Simulation summary

O2 on Ru(0001), with oxygen at 3/4 ML by r²SCAN (VASP, free layers: 2, k points: 12, layers: 4) => O2 dissociation barrier height 0.32 eV, ΔE for dissociative adsorption of O2 -3.05 eV, work function before O2 adsorption 6.42 eV
O2 on an adsorbate-free platinum monolayer supported on the ruthenium (0001) surface by BEEF-vdW (Quantum ESPRESSO, free layers: 2, k points: 12, layers: 4) => O2 dissociation barrier height 0.85 eV, ΔE for dissociative adsorption of O2 -0.45 eV, work function before O2 adsorption 5.67 eV
O2 on an O-precovered Mo monolayer on W(110) (1/4 ML O) by BEEF-vdW (VASP) => O2 dissociation barrier height 0.00 eV, ΔE for dissociative adsorption of O2 -7.02 eV, work function before O2 adsorption 4.99 eV
O2/Nb(110) (clean surface) by BEEF-vdW (VASP, free layers: 2, k points: 12, layers: 4) => O2 dissociation barrier height 0.00 eV, ΔE for dissociative adsorption of O2 -9.25 eV, work function before O2 adsorption 4.69 eV
O2 on an O-precovered Pd monolayer on Au(111) (1/4 ML O) by r²SCAN (our DFT code, free layers: 2, k points: 12, layers: 4) => O2 dissociation barrier height 0.43 eV, ΔE for dissociative adsorption of O2 -1.96 eV, work function before O2 adsorption 5.63 eV
O2 on V(110) with 1/4 ML O* by BEEF-vdW (VASP) => O2 dissociation barrier height 0.00 eV, ΔE for dissociative adsorption of O2 -9.19 eV, work function before O2 adsorption 4.89 eV
O2 on Mo(110), with oxygen at 1/4 ML by r²SCAN (our DFT code, free layers: 2, k points: 12, layers: 4) => O2 dissociation barrier height 0.00 eV, ΔE for dissociative adsorption of O2 -7.91 eV, work function before O2 adsorption 4.65 eV
O2 on the oxygen-precovered (111) surface of platinum (3/4 monolayer, +3% strain) by BEEF-vdW (Quantum ESPRESSO, free layers: 2, k points: 12, layers: 4) => O2 dissociation barrier height 1.41 eV, ΔE for dissociative adsorption of O2 0.69 eV, work function before O2 adsorption 6.68 eV
O2 on Rh(111) with 3/4 ML O* by r²SCAN (our DFT code, free layers: 2, k points: 12, layers: 4) => O2 dissociation barrier height 1.2 eV, ΔE for dissociative adsorption of O2 -1.54 eV, work function before O2 adsorption 6.61 eV
O2 on Os(0001) with 1/4 ML O* by BEEF-vdW (VASP, free layers: 2, k points: 12, layers: 6) => O2 dissociation barrier height 0.00 eV, ΔE for dissociative adsorption of O2 -3.69 eV, work function before O2 adsorption 5.51 eV